crystal, system, method, remark, stretching force constant between P and Zn (the 3 nearest Zn) [eV/Å²], stretching force constant between P and Zn (the 4th nearest Zn) [eV/Å²]
zinc(II) oxide, "P_{O} center, electrically neutral, paramagnetic with 1 unpaired e⁻", PBEsol, sensitive to a small gap between the defect's levels, 7.8, 6.2